DFT results

When the (110) surface of thortveitite-type Cd2As2O7 [C2/m] (16.7 Å film) is calculated with DFT-PBE, the CBM depth below vacuum is 5.51 eV.
We ran DFT-PBE on a (11-20) film of CdHgS2 (about 8 Å thick, with Se for the outermost S) and found that its CBM depth below vacuum is 4.17 eV.
When the (11-20) Na<sub>3</sub>I<sub>2</sub>Br surface [P-6m2, hexagonal] (film 4.3 angstroms in thickness) is calculated with DFT-PBEsol, the CBM depth below vacuum is 2.45 eV.
When the (010) surface of Na2Zn2S3 [P21/c] (10.6 Å film) is calculated with DFT-PBE, the CBM depth below vacuum is 2.58 eV.
We ran DFT-PBE on the (111) surface of vacancy-ordered double perovskite Rb2TiCl6 [Fm-3m] (11.8 Å film) and found that its CBM depth below vacuum is 4.48 eV.
We ran LAK on a P<sub>S</sub> center in a sheet of indium(II) sulfide (P doping level: 25%) (remark: doubtful) and found that its CBM depth below vacuum is 5.94 eV.
We ran DFT-PBE on the (001) Ba<sub>2</sub>HfO<sub>4</sub> surface [I4/mmm, tetragonal] (film 6.8 angstroms in thickness) and found that its CBM depth below vacuum is 1.09 eV.
When the (11-20) ordered Hg<sub>0.6</sub>Zn<sub>0.4</sub>Se<sub>0.4</sub>Te<sub>0.6</sub> surface [R3m, rhombohedral] (film 8.9 angstroms in thickness) is calculated with r2SCAN+D3(BJ)-ATM, the CBM depth below vacuum is 4.29 eV.
When the (001) surface of HfTiO4 [P21] (5.1 Å film) is calculated with LDA+U, the CBM depth below vacuum is 1.80 eV.
When a neutral Se vacancy (next to 2 Al and 1 Ga) in a sheet of Al2InGaSe4 (32-atom cell) is calculated with HSE06@PBE (remark: doubtful), the CBM depth below vacuum is 4.28 eV.
When the (11-20) ordered Sn<sub>0.25</sub>Si<sub>0.25</sub>Ge<sub>0.5</sub> surface [R3m, rhombohedral] (8.2 Å film with H-terminated surfaces) is calculated with DFT-PBE, the CBM depth below vacuum is 3.50 eV.
We ran DFT-r2SCAN on a two-dimensional structure of ordered GaTe<sub>0.25</sub>Se<sub>0.75</sub> [Cm, monoclinic] (1L nanosheet) (remark: doubtful) and found that its CBM depth below vacuum is 3.79 eV.